First-principles data

HSE06 predicts that Ba replacing K (Ba<sub>K</sub>) in KNaTe [Pnma] (remark: further charges may be stable) has a (0/+) CTL above the VBM of 2.84 eV and a (0/+) CTL below the CBM of 0.06 eV.
DD-RSH-CAM gives Hf replacing Ac (Hf<sub>Ac</sub>) in Ac<sub>2</sub>Cs<sub>2</sub>Se<sub>6</sub>Zr [C2/m] (remark: further charges may be stable) a (+/2+) CTL above the VBM of 0.10 eV, a (+/2+) CTL below the CBM of 3.27 eV, a (0/+) CTL above the VBM of 2.99 eV and a (0/+) CTL below the CBM of 0.39 eV.
r²SCAN with HSE06 band edges gives antisite Ba on the Ag sublattice (Ba<sub>Ag</sub>) in AgBaFSe [P4/nmm] (remark: further charges may be stable) a (-/+) CTL above the VBM of 2.22 eV and a (-/+) CTL below the CBM of 0.05 eV.
HSE06 predicts that Cd on Sn's site in rutile SnO2 [P42/mnm] (remark: further charges may be stable) has a (-/0) CTL above the VBM of 0.92 eV, a (-/0) CTL below the CBM of 1.92 eV, a (2-/-) CTL above the VBM of 1.31 eV and a (2-/-) CTL below the CBM of 1.53 eV.